DFT results

Compound & Symmetry & Case & Functional & Remark & Result \\
\hline
reaction BI* + H* → HI* + B* on Mo(321) & - & - & harmonic transition-state theory on rev-vdW-DF2 & this method missed its lab check on barriers; only an estimate, as no saddle converged & log10 of the forward rate constant in s⁻¹ (200 °C, per site at unit coverages) 3.3; log10 of the forward rate constant in s⁻¹ (300 °C, per site at unit coverages) 5.2; log10 of the forward rate constant in s⁻¹ (400 °C, per site at unit coverages) 6.5 \\
bare Ru(0001) & - & inhibitor layer of 1-hexene (bound by BuCHCH2 → C6H11* + ½ H2), 1.57 nm² cell & r²SCAN+rVV10 & this method missed its lab check on layers' densities and losses; the full layer's count is a toss-up & saturation coverage (until sites run out or further molecules gain over 1.6 eV less than the first) 5.1 molecules per nm² \\
uncharged aqueous species [WO₂Cl(OH)(H₂O)₂] & - & distorted octahedral coordination, spin singlet & ωB97M-V/SMD//B3LYP-D4 with no outer waters & - & HOMO energy -10.761 eV; LUMO energy (may be a diffuse state) 0.318 eV; continuum solvation energy -159.2 kJ/mol; dipole moment 14.19 D \\
tetragonal hafnium orthosilicate & I4₁/amd & Hf vacancy defect, spin state with total moment 1 μB for defect charge -3 and 0 μB for defect charge -4 & DFT-r2SCAN & one charge is never the lowest (negative U); less sure for a partly filled level; such values missed their lab check & emission width at 0 K (electron capture at charge -3) 0.46 eV; emission width at 0 K (hole capture at charge -4) 0.43 eV \\
NH₂/NH-terminated amorphous Si₃N₄ (4.3 NH₂/nm², 4.3 NH/nm²) & - & tetrakis(dimethylamido)hafnium adsorbed on a full inhibitor layer of trichloro(propyl)silane (bound by Si(nPr)Cl3 + H* → SiC3H7Cl2* + HCl; 2.6 per nm²), cell footprint 1.16 nm², gas pressure set to 10 Pa & transition-state theory on r²SCAN+rVV10 & not checked against measurements; one patch of a glass that a learned potential made; the slab has a lower form; with estimated vibrations & log10 of the equilibrium fractional coverage by the intact molecule, ignoring reactions (250 °C) -8.5 \\
InGaZnO₄ (amorphous, quench rate = 3 K/ps) & - & H atom (neighbours In at 1.80 Å (which has 5 O), Zn at 1.94 Å (4 O), Zn at 2.12 Å (4 O); nearest O at 2.17 and 2.44 Å) at interstitial H (charge -1; as H on metal; nearest metals In at 1.8 Å, Zn at 1.9 Å, Zn at 2.1 Å, Zn at 2.3 Å and In at 3.2 Å) & HSE06 on r²SCAN geometries & such values missed their lab check, which had only other elements; a learned potential made the glass; usually not the lowest form at this charge; includes a lasting rearrangement of the glass; the sign means little, as η is near 1 & quadrupole coupling C_Q of ²H 0.035 MHz; field-gradient asymmetry η 0.92 \\
monoclinic ordered Hf₀.₅Zr₀.₅O₂ & Pc & Al–F complex (Al_{Zr}–F_{O}), polar o-phase, (001) planes stacked Hf/Zr/Hf/Zr, q = 0, O site with 2 × d(Zr–O) of 2.04–2.16 Å and 1 × d(Hf–O) of 2.13 Å & DFT-r2SCAN & such values missed their lab check, which had only other elements & initial-state Zr 3d binding-energy shift from the perfect crystal (one atom 3.2 Å from the defect's centre) 0.14 eV; initial-state Zr 3d binding-energy shift from the perfect crystal (one atom 3.9 Å from the defect's centre) -0.31 eV \\
gaseous SiF2(OtBu)⁺ & - & cation of: (tert-butoxo)difluorosilicon & ωB97M-V//ωB97X-D3(BJ) & - & ground-state spin multiplicity 1 \\